CaSc4InN3 (Cmcm) by r2SCAN -> shear modulus G 48 GPa, Young's modulus 122 GPa
tetragonal NbMoC (No. 129) by r2SCAN -> shear modulus G 150 GPa, Young's modulus 380 GPa